Simulation summary

[PET-OMAD-S (machine-learned potential)] ordered W0.5Mo0.5Si2 (Cmme, orthorhombic): volume = 13.3 A^3/atom